Formula & Symmetry & Theory & Result & experimental value \\
\hline
Hf$_3$Al & Pm-3m & r2SCAN & crystallographic density D$_x$ 11.58 g cm⁻³; energy relative to the most stable decomposition products 16 meV/atom; E$_{coh}$ 5.91 eV/atom; Fermi-level density of states 0.80 per eV per atom & - \\
Co$_3$NiSi$_4$ & P1 & r2SCAN & crystallographic density D$_x$ 6.75 g cm⁻³; energy relative to the most stable decomposition products 57 meV/atom; E$_{coh}$ 5.11 eV/atom; Fermi-level density of states 0.35 per eV per atom & - \\
Nb5Cu4Si4 & I4/m & r2SCAN & crystallographic density D$_x$ 7.42 g cm⁻³; energy relative to the most stable decomposition products -13 meV/atom; E$_{coh}$ 5.65 eV/atom; Fermi-level density of states 0.28 per eV per atom & - \\
Sc$_3$Hf$_6$Ti$_3$AsTe$_{23}$ & P31m & revTPSS & crystallographic density D$_x$ 7.01 g cm⁻³; Fermi-level density of states 0.25 per eV per atom & - \\
Nd$_3$Cu$_3$Sb$_4$ & I-43d & r2SCAN+rVV10 & crystallographic density D$_x$ 8.08 g cm⁻³; energy relative to the most stable decomposition products -10 meV/atom & - \\
Rb$_3$Mg$_2$ICl$_6$ & I4/mmm & r2SCAN+rVV10 & crystallographic density D$_x$ 3.12 g cm⁻³; energy relative to the most stable decomposition products 37 meV/atom; E$_{coh}$ 3.46 eV/atom & - \\
Ca$_2$Ni$_3$O$_8$ & C2/m & r2SCAN+U+rVV10 & crystallographic density D$_x$ 4.49 g cm⁻³; energy relative to the most stable decomposition products 35 meV/atom & - \\
Pt$_2$Se$_3$S & P-3m1 & r2SCAN+rVV10 & crystallographic density D$_x$ 8.82 g cm⁻³; energy relative to the most stable decomposition products 4 meV/atom; E$_{coh}$ 4.34 eV/atom & - \\
HfTi$_4$N$_5$ & P6$_3$/mmc & r2SCAN & crystallographic density D$_x$ 7.38 g cm⁻³; energy relative to the most stable decomposition products 29 meV/atom; E$_{coh}$ 6.81 eV/atom; Fermi-level density of states 0.40 per eV per atom & - \\
Ti$_2$Co$_5$Al & I4$_1$/amd & r2SCAN & crystallographic density D$_x$ 7.06 g cm⁻³; energy relative to the most stable decomposition products 39 meV/atom; E$_{coh}$ 4.94 eV/atom; Fermi-level density of states 0.71 per eV per atom & - \\
V$_5$O$_9$ & C2/m & r2SCAN & crystallographic density D$_x$ 4.33 g cm⁻³; energy relative to the most stable decomposition products 149 meV/atom; E$_{coh}$ 6.02 eV/atom & - \\
CdCO2I2 & P21/c & r2SCAN+rVV10 & crystallographic density D$_x$ 4.37 g cm⁻³; energy relative to the most stable decomposition products 26 meV/atom; E$_{coh}$ 3.96 eV/atom & - \\
Mg$_2$HfSn$_2$Se$_8$ & P2$_1$2$_1$2$_1$ & r2SCAN+rVV10 & crystallographic density D$_x$ 5.45 g cm⁻³; energy relative to the most stable decomposition products 53 meV/atom; E$_{coh}$ 3.95 eV/atom & - \\
Ta7Nb2Cd3P6S6 & P-62m & PBEsol & crystallographic density D$_x$ 8.47 g cm⁻³; energy relative to the most stable decomposition products 24 meV/atom; Fermi-level density of states 0.29 per eV per atom & - \\
NiGa2 & Fm-3m & r2SCAN & crystallographic density D$_x$ 7.39 g cm⁻³; energy relative to the most stable decomposition products 47 meV/atom; E$_{coh}$ 3.76 eV/atom; Fermi-level density of states 0.39 per eV per atom & - \\
magnesium oxide & P6$_3$/mmc & r2SCAN & crystallographic density D$_x$ 3.58 g cm⁻³; energy relative to the most stable decomposition products 54 meV/atom; E$_{coh}$ 5.19 eV/atom & MgO (Fm-3m): density 3.58 g/cm³ (Irtran 5), cohesive energy 238.9 kcal/mol (enthalpy of atomisation at 298 K) \\